Computed values

We ran HSE06 on r²SCAN geometries on an O atom (bonded to 3 In and 1 Zn; 3.71 Å from the defect) at interstitial H (charge -1; as a hydroxyl; nearest metals In at 2.6 Å, Ga at 2.6 Å, In at 2.6 Å, In at 2.6 Å and Ga at 2.9 Å) in In-Ga-Zn oxide (amorphous, 3:2:1 metal atomic ratio) (remark: such values missed their lab check; a learned potential made the glass; it may ionize in a larger cell; metals trap two of the electrons, and in HSE06 such forms are almost never as stable as charge +1) and found that its quadrupole coupling C_Q of ¹⁷O is -1.28 MHz.
When an O atom (bonded to 1 In, 1 Ga and 2 Zn; 3.32 Å from the defect) at an O vacancy holding one H (charge -1; as H on metal; the missing O was bonded to 2 Ga; nearest metals Ga at 1.9 Å, Ga at 2.3 Å, Zn at 2.6 Å, Ga at 2.9 Å and Zn at 3.0 Å) in In-Ga-Zn oxide (amorphous, 1:4:1 metal atomic ratio) is calculated with HSE06 on r²SCAN geometries (remark: such values missed their lab check; a learned potential made the glass; metals trap two of the electrons, and in HSE06 such forms are almost never as stable as charge +1; the sign means little, as η is near 1), the quadrupole coupling C_Q of ¹⁷O is -2.30 MHz.
When an O atom (bonded to 2 In and 2 Zn at 1.97 to 2.19 Å) in In-Ga-Zn oxide (amorphous, 2:1:3 metal atomic ratio) (quenched structure 6, no defects) is calculated with r2SCAN (remark: such values missed their lab check; a learned potential made the glass), the quadrupole coupling C_Q of ¹⁷O is 3.73 MHz and the field-gradient asymmetry η is 0.53.
When an O atom (bonded to 4 Zn; 3.50 Å from the defect) at an O vacancy (charge 0; the missing O was bonded to 4 Zn; nearest metals Zn at 1.7 Å, Zn at 1.7 Å, Zn at 1.8 Å, Zn at 2.4 Å and Zn at 3.2 Å) in amorphous In-Zn mixed oxide with a molar In-to-Zn ratio of 1:5 is calculated with HSE06 on r²SCAN geometries (remark: such values missed their lab check; a learned potential made the glass), the quadrupole coupling C_Q of ¹⁷O is -2.17 MHz.
When an O atom (bonded to 3 Ga at 1.80 to 2.12 Å) in amorphous Ga-Zn mixed oxide with a molar Ga-to-Zn ratio of 5:1 (quenched structure 7, no defects) is calculated with HSE06 on r²SCAN geometries (remark: such values missed their lab check; a learned potential made the glass), the quadrupole coupling C_Q of ¹⁷O is 4.99 MHz.
We ran r2SCAN on an O atom (bonded to 1 In and 2 Ga at 1.84 to 2.09 Å) in amorphous In-Ga mixed oxide with a molar In-to-Ga ratio of 2:1 (quenched structure 4, no defects) (remark: such values missed their lab check; a learned potential made the glass) and found that its quadrupole coupling C_Q of ¹⁷O is 4.55 MHz and its field-gradient asymmetry η is 0.47.
When an O atom (bonded to 2 Ga and 1 Zn at 1.83 to 1.91 Å) in amorphous Ga-Zn mixed oxide with a molar Ga-to-Zn ratio of 2:1 (quenched structure 3, no defects) is calculated with r2SCAN (remark: such values missed their lab check; a learned potential made the glass), the quadrupole coupling C_Q of ¹⁷O is 6.69 MHz and the field-gradient asymmetry η is 0.39.
When an O atom (bonded to 2 In and 1 Ga; to 3 In and 1 Ga without the defect; 2.07 Å from the defect) at an O vacancy (charge +2; the missing O was bonded to 2 In and 2 Ga; nearest metals Ga at 2.3 Å, In at 2.4 Å, Ga at 2.4 Å, In at 2.4 Å and Ga at 3.3 Å) in amorphous In-Ga oxide (In:Ga = 1:2) is calculated with HSE06 on r²SCAN geometries (remark: such values missed their lab check; a learned potential made the glass), the quadrupole coupling C_Q of ¹⁷O is 4.24 MHz.
When an O atom (bonded to 3 Ga at 1.88 to 2.01 Å) in amorphous Ga2O3 (quenched structure 7, no defects) is calculated with r2SCAN (remark: such values missed their lab check; a learned potential made the glass), the quadrupole coupling C_Q of ¹⁷O is 4.84 MHz and the field-gradient asymmetry η is 0.73.
When an O atom (bonded to 2 In, 1 Ga and 1 Zn; 3.17 Å from the defect) at interstitial H (charge -1; as H on metal; nearest metals Zn at 1.9 Å, Ga at 2.0 Å, In at 2.1 Å, In at 3.1 Å and In at 3.1 Å) in In-Ga-Zn oxide (amorphous, 10:1:1 metal atomic ratio) is calculated with HSE06 on r²SCAN geometries (remark: such values missed their lab check; a learned potential made the glass; usually not the lowest form at this charge), the quadrupole coupling C_Q of ¹⁷O is 4.33 MHz.
We ran r2SCAN on an O atom (bonded to 1 In and 2 Ga at 1.83 to 2.17 Å) (the higher in coupling of 2 such) in amorphous In-Ga-Zn oxide (In:Ga:Zn = 1:2:1) (defect-free, quenched sample 5) (remark: such values missed their lab check; a learned potential made the glass) and found that its quadrupole coupling C_Q of ¹⁷O is 5.55 MHz and its field-gradient asymmetry η is 0.54.
We ran HSE06 on r²SCAN geometries on an O atom (bonded to 4 In; 2.75 Å from the defect) at an O vacancy holding one H (charge +1; as H on metal; the missing O was bonded to 1 In and 2 Ga; nearest metals Ga at 1.6 Å, In at 2.5 Å, Ga at 2.8 Å, Ga at 2.8 Å and In at 3.2 Å) in amorphous In-Ga-Zn oxide (In:Ga:Zn = 2:3:1) (remark: such values missed their lab check; a learned potential made the glass; includes a lasting rearrangement of the glass) and found that its quadrupole coupling C_Q of ¹⁷O is 1.35 MHz.
When an O atom (bonded to 2 In, 1 Ga and 1 Zn; 3.36 Å from the defect) at interstitial H (charge +1; as a hydroxyl; nearest metals Ga at 2.4 Å, Zn at 2.4 Å, Ga at 2.9 Å, Zn at 3.0 Å and In at 3.3 Å) in amorphous In-Ga-Zn oxide (In:Ga:Zn = 2:1:2) is calculated with r2SCAN (remark: such values missed their lab check; a learned potential made the glass), the quadrupole coupling C_Q of ¹⁷O is -2.49 MHz and the field-gradient asymmetry η is 0.50.
When an O atom (bonded to 3 Ga at 1.85 to 1.87 Å) in amorphous In-Ga mixed oxide with a molar In-to-Ga ratio of 1:5 (quenched structure 5, no defects) is calculated with HSE06 on r²SCAN geometries (remark: such values missed their lab check; a learned potential made the glass), the quadrupole coupling C_Q of ¹⁷O is 6.13 MHz.
When an O atom (bonded to 3 Ga; 3.80 Å from the defect) at an O vacancy holding one H (charge +1; as H on metal; the missing O was bonded to 2 Ga and 1 Zn; nearest metals Ga at 2.1 Å, Zn at 2.3 Å, Ga at 2.4 Å, Ga at 3.0 Å and Zn at 3.2 Å) in amorphous Ga-Zn mixed oxide with a molar Ga-to-Zn ratio of 1:2 is calculated with LAK on r²SCAN geometries (remark: such values missed their lab check; a learned potential made the glass; includes a lasting rearrangement of the glass), the quadrupole coupling C_Q of ¹⁷O is 4.10 MHz.
When an O atom (bonded to 3 In; to 4 In without the defect; 2.88 Å from the defect) at an O vacancy holding one H (charge -1; as H on metal; the missing O was bonded to 4 In; nearest metals In at 1.7 Å, In at 2.4 Å, In at 2.4 Å, In at 2.8 Å and Zn at 3.4 Å) in amorphous In-Zn mixed oxide with a molar In-to-Zn ratio of 5:1 is calculated with HSE06 on r²SCAN geometries (remark: such values missed their lab check; a learned potential made the glass; metals trap two of the electrons, and in HSE06 such forms are almost never as stable as charge +1; the sign means little, as η is near 1), the quadrupole coupling C_Q of ¹⁷O is 4.68 MHz.